Calculated properties

1. ordered In$_{0.25}$Al$_{0.75}$P [P$\bar{4}$3m], sodium incorporated on the indium sublattice, ordered alloy: DFT (r2SCAN) (remark: the spin is unsure) no. of unpaired electrons for defect charge +1 3, no. of unpaired electrons for defect charge 0 2, no. of unpaired electrons for defect charge -1 1, no. of unpaired electrons for defect charge -2 0.0, m$_{loc}$(Na), q = +1, PAW-sphere projection 0.02 μB, m$_{loc}$(Na), q = 0, PAW-sphere projection 0.02 μB
2. 4-cation-layer (10$\bar{1}$0) free-standing slab of La$_2$O$_3$ in the hexagonal P-3m1 phase, planes indexed in a 3.9 × 3.9 × 6.1 Å lattice, (2×1) surface mesh, loading of 2 H$_2$O/48 Å² on each face: r²SCAN+rVV10 (remark: not checked against measurements; sensitive to the arrangement of H) mean cation–O bond length for 4-coordinate O on the lower-vacuum-level side 2.38 angstrom, average Bader charge Q$_B$ of oxygen with 4 neighbouring cations at the face where the vacuum level is lower -1.36 e, mean cation–O bond length for 5-coordinate O on the lower-vacuum-level side 2.61 angstrom, average Bader charge Q$_B$ of oxygen with 5 neighbouring cations at the face where the vacuum level is lower -1.40 e, ⟨d(OH–cation)⟩ for OH shared by 2 cations (lower-vacuum-level surface) 2.44 angstrom, average Bader charge q(OH) at sites with 2 nearest-neighbour cations on the face of lower vacuum level -0.75 e
3. C on O's site with added H near the interface of amorphous Al2O3 on amorphous InGaZn4O7, 6.6 Å into the amorphous InGaZn4O7 from interface 1: DFT (r2SCAN) (remark: one site in one model; a nearby site is lower; a lower state of another sort isn't counted; includes a wider rearrangement of the stack; an unsure charge correction; the passivant doesn't stay bonded at the defect; its depth differs with its charge; not checked against measurements) energy required to remove the H atom to a free atom, with the Fermi level at the VBM of amorphous InGaZn$_4$O$_7$ 4.13 eV, binding energy E$_b$ referenced to an isolated H atom, positive for a bound state, for the Fermi level at the middle of the amorphous InGaZn$_4$O$_7$ band gap 3.47 eV
4. reaction Cu(Cp)* + O* → Cu(cyclo[CCHCHCHCH])* + OH* on Cu(111): harmonic transition-state theory on optB88-vdW//rev-vdW-DF2 (remark: the same calculation in rev-vdW-DF2 missed its lab check on barriers; an adsorbate's ring lies on the surface, and has nearly left its metal) common logarithm of the rate constant of the back reaction in s⁻¹ per site, at 300 °C and unit coverages 6.4
5. interstitial O in amorphous In-Ga-Zn oxide (In:Ga:Zn = 2:3:1), at a site where it rests at charge 0 as a peroxide ion, with O bonded to Ga at 2.09 Å, In at 2.26 Å, In at 2.42 Å, and O bonded to In at 2.18 Å, In at 2.28 Å: DD-PBE0 (remark: a learned potential made the glass; not checked against measurements, and a related check on crystals missed; a single hole may be bound too weakly; one site in one model; includes a lasting rearrangement of the glass; a lower form of another sort isn't counted) trap depth E$_c$ − E$_t$ (0/1−) 1.22 eV, trap depth E$_c$ − E$_t$ (1−/2−) 2.15 eV, trap level E$_t$ − E$_v$ (0/1−) 2.63 eV, trap level E$_t$ − E$_v$ (1−/2−) 1.70 eV
6. H-covered diamond(001)-2×1, neutral Sn atom on C's site, 1.01 nm² cell: HSE06-D3(BJ)//r²SCAN+rVV10 (remark: r2SCAN+rVV10 missed its lab check; includes a rearrangement of the surface) E(layer 6) − E(layer 9) -0.09 eV
7. amorphous 5:1:6 indium-gallium-zinc oxide, Zn atom (bonded to 4 O; 3.66 Å from the defect) at interstitial H (charge -1; as a hydroxyl; nearest metals Zn at 2.5 Å, Zn at 2.6 Å, Ga at 2.6 Å, Zn at 2.7 Å and Zn at 3.0 Å): LAK on r²SCAN geometries (remark: such values missed their lab check; a learned potential made the glass; it may ionize in a larger cell; metals trap two of the electrons, and in HSE06 such forms are almost never as stable as charge +1; includes a lasting rearrangement of the glass) C_Q(⁶⁷Zn) 25.2 MHz
8. CTi [Fm$\bar{3}$m], iron incorporated on the carbon sublattice, chemical potentials bounded by the elemental phases or spontaneous vacancy formation, competing compounds not considered: PBEsol on r²SCAN geometries (remark: not checked against measurements) solution energy of Fe under Ti-rich conditions, relative to bulk Fe 3.78 eV, solution energy of Fe under C-rich conditions, relative to bulk Fe 4.45 eV
9. extra hydrogen atom in an interstitial position near the boundary between Al$_2$O$_3$ (amorphous) and In$_2$O$_3$(001) (bixbyite), on the a-Al$_2$O$_3$ side, 4.9 Å from interface 2, bonds: 1 O at charge +1, 2 Al at charge -1: hybrid DFT (HSE06) (remark: one site in one model; one charge is only metastable; its depth differs with its charge; this method missed its lab check) thermodynamic charge transition level ε(+1/-1) above the valence-band maximum of bixbyite In$_2$O$_3$ 3.91 eV, transition level below conduction band of bixbyite In2O3 (+1/-1) -1.31 eV, E$_t$ − E$_v$ (+1/-1), a-Al$_2$O$_3$ 3.64 eV, E$_{CBM}$(a-Al$_2$O$_3$) − ε(+1/-1) 1.79 eV
10. 4H-CSi [P6$_3$mc], scandium incorporated on the silicon sublattice neighboring fluorine incorporated on the carbon sublattice, 4H polytype, charge -1, spin 1/2, on the hexagonal site of Si and the quasi-cubic site of C, about Cs symmetry, nucleus: Si with 4 C at 1.84 to 1.89 Å, 5.16 Å from the atom with the most spin, mean of 2 alike: hybrid DFT (HSE06) (remark: the isotropic part lacks core polarization) isotropic HFCC of ²⁹Si -8.91 MHz, anisotropic part b of the silicon-29 hyperfine interaction (where A∥ = a + 2b) -0.99 MHz
11. Be/Ge co-doped zinc-blende GaN (25% Be and 25% Ge, as fractions of cation sites), fully relaxed, single Ga$_{24}$Be$_{12}$Ge$_{12}$N$_{48}$ SQS: DFT (LDA) (remark: not checked against measurements) lattice parameter a 4.318 angstrom
12. ZnInGaO4 [R3m], B on Zn's site, ordered model, charge +1: r²SCAN + T-matrix (remark: not checked against measurements; the defect's scattering is probably a little low; a charged defect's resonance can depend on the cell's size; the real, disordered material conducts heat much less well) lowest phonon scattering resonance frequency (sharp or broad) from phase-shift analysis 2.5 THz
13. free-standing (011) slab of polar orthorhombic (Pca21) Hf$_{0.5}$Zr$_{0.5}$O$_2$ with 4 cation layers, c-axis polarization, alternating hafnium and zirconium planes, uptake of 1 OH⁻ per 37 Å² on the positive face and as many H⁺ on the negative face: LDA on r²SCAN+rVV10 geometries (remark: not checked against measurements; the bare film is only metastable) total-energy change per pair of compensating surface charges, relative to the bare film, with H$_2$O consumed (negative if favored) -3.605 eV
14. a-Y$_2$O$_3$/a-SiO$_2$ interface with a nearby oxygen vacancy, 1.3 Å into the amorphous Y2O3 from interface 1, total charge 0, reaction: among the atoms of the O vacancy + H2, a step that breaks Y-O, Y-H, Y-O and Y-H and forms Y-H, Y-O, Y-H and Y-H: r²SCAN+rVV10 + transition-state theory with a kT/h prefactor (remark: one path at one site in one model; a more direct path may be much lower; an end point may not be fully relaxed; more than one step, with one saddle converged; the path dips below its end; not checked against measurements) log10(k$_{rev}$/s⁻¹) with zero-point energy correction at 125 °C -2.9, log10(k$_{rev}$/s⁻¹) with zero-point energy correction at 400 °C 3.8
15. a-In-Ga-O (cation ratio In:Ga = 1:5), O atom (bonded to 2 In and 2 Ga at 1.90 to 2.27 Å), quenched sample no. 6, free of defects: LAK on r²SCAN geometries (remark: such values missed their lab check; a learned potential made the glass) C_Q(¹⁷O) -3.59 MHz
16. OZn, nitrogen incorporated on the oxygen sublattice neighboring indium incorporated on the zinc sublattice, charge 0, C3v symmetry, local vibrational mode: the 2nd highest of 2, 2-fold degenerate: DFT (r2SCAN) (remark: its lab check passed, but had no case like this) harmonic vibrational frequency 626 cm^-1, ω$_{harm}$ (reduced displacement set for functional comparison) 629 cm^-1, harmonic vibrational frequency with the defect's ¹⁴N replaced by ¹⁵N 609 cm^-1
17. As-terminated In$_{0.5}$Ga$_{0.5}$As(001)/Al$_2$O$_3$ heterostructure, added O atom (bonded to 1 Al at 1.72 Å and 1 Ga at 1.81 Å with an angle of 137°; 0.7 Å into the In0.5Ga0.5As from the interface) at an As dangling bond (backed by one Al, one Ga and one In) with O in place of the As (charge 0; 0.7 Å into the In0.5Ga0.5As from the interface) in a stack: HSE06 ΔSCF (remark: atoms' shifts narrowly missed their lab check; one small model of the interface; the alloy is an ordered stand-in; includes this model's interface dipole) core-level shift (CLS) of O 1s from its mean binding energy inside the pristine (defect-free) amorphous Al$_2$O$_3$ -2.64 eV
18. bilayer of a-HfO$_2$ on top of a-In$_2$O$_3$, O vacancy with 2 N in place of 2 O beside it (charge +6; 0.7 Å into the amorphous In2O3 from the interface; nearest its centre are O at 1.1 Å, Hf at 1.2 Å and N at 2.1 Å) in a stack: PBEsol on HSE06 geometries (remark: atoms' shifts narrowly missed their lab check; one small model of the interface; includes a wider rearrangement of the stack; an unsure alignment; atoms move off their sites; the defect has rebonded away from its first site) defect-induced initial-state O 1s core-level shift for one atom 3.7 Å from the defect center 0.57 eV, defect-induced initial-state O 1s core-level shift for one atom 3.8 Å from the defect center 0.77 eV, defect-induced initial-state O 1s core-level shift for one atom 3.9 Å from the defect center 0.65 eV, defect-induced initial-state O 1s core-level shift for one atom 4.0 Å from the defect center 0.35 eV, defect-induced initial-state O 1s core-level shift for one atom 4.5 Å from the defect center 0.38 eV, defect-induced initial-state O 1s core-level shift for one atom 4.8 Å from the defect center 0.35 eV
19. In$_2$O$_3$ with an amorphous structure, In atom (with a share of the trapped electrons; neighbours O at 2.09, 2.12, 2.27 and 2.38 Å; nearest metal In at 3.05 Å; 1.94 Å from the defect) at an O vacancy holding one H (charge -1; as H on metal; the missing O was bonded to 4 In; nearest metals In at 1.9 Å, In at 2.2 Å, In at 2.4 Å, In at 2.4 Å and In at 3.4 Å): DFT (r2SCAN) (remark: such values missed their lab check, which had only other elements; a learned potential made the glass; it may ionize in a larger cell; metals trap two of the electrons, and in HSE06 such forms are almost never as stable as charge +1; includes a lasting rearrangement of the glass; the sign means little, as η is near 1) indium-115 quadrupolar coupling C_Q -191 MHz, EFG asymmetry parameter η 0.71
20. α-Al2O3 [R-3c], Hf on Al's site next to a vacancy of Al, charge -3, spin 1/2, about C1 symmetry, nucleus: Al with 6 O at 1.81 to 2.00 Å, 3.42 Å from the atom with the most spin: r²SCAN on HSE06 geometries net unpaired spin inside the atomic Voronoi polyhedron 0.004 electrons
21. CCHC(a) → CHC(a) + C(a) on Rh(111) precovered with 4.0 × 10¹⁴ C atoms/cm², slab cell with a surface area of 1.01 nm²: r²SCAN+rVV10//rev-vdW-DF2 (remark: not checked against measurements; the layer rearranges into a higher form than its reference, and a lower one may exist; the slab's lower magnetic state isn't used) reaction energy for separately adsorbed reactants and products 0.48 eV
22. a Si dangling bond (backed by three Si) near the interface of Al2O3 on Si(001), 0.9 Å into the Si from interface 1, the upper (001) face of Si against Al2O3, total charge 0, reaction: Si• + HF → Si-F + H: r²SCAN+rVV10 (remark: one path at one site in one model; not checked against measurements) reaction energy referenced to isolated reactants, with the products fully separated 0.52 eV
23. Ru(0001), with a full layer of H in fcc hollows, C atom (in C16H41HfN4, which has no bond to the surface; bonded to 2 H, N and C; C-N 1.46 Å, C-C 1.53 Å; one of 5 alike) of reacted Hf(NEt2)4 (turned into C16H41HfN4 (with H from the slab, with no bond to the surface)), coverage 0.63 per nm²: RPBE ΔSCF on r²SCAN+rVV10 geometries (remark: its lab check passed, but had no case like this; other products may be lower; the hole is probably overscreened in this small cell; a charge-transfer final state, so the main line may lie higher) BE(C 1s) relative to the Fermi edge with single-line experimental calibration 286.64 eV
24. GaN(0001) with three F for every four top Ga atoms, ligand transfer F* + SiHCl(CH3)2 → Cl* + SiHF(CH3)2, which hands Cl to a top Ga atom (originally bonded to 3 N and 3 F), 1.40 nm² slab cell: ωB97M-V//r²SCAN+rVV10 (remark: not checked against measurements; the polar slab has an unscreened field) energy of the deepest minimum found relative to the separated reactants -2.19 eV